At the HSE06 hybrid DFT level, ZnTe shows a birefringence at 248 nm on HSE06's bands of 0.000 and a refractive index at 248 nm on HSE06's bands of 3.78. At the HSE06 hybrid DFT level, SrMnAsF (No. 129) shows a birefringence at 248 nm on HSE06's bands of 0.384 and a refractive index at 248 nm on HSE06's bands of 2.17. At the HSE06 hybrid DFT level, Cu2HgSiS4 (No. 31) shows a birefringence at 248 nm on HSE06's bands of 0.119 and a refractive index at 248 nm on HSE06's bands of 3.06.